Calculated properties

1. NaBa4CuC2O10 (I-42m), at a pressure of 12 GPa: GGA-PBEsol volume 13 Å³ per atom
2. ZnZr2N (R-3m): GGA-PBEsol bulk modulus 136 GPa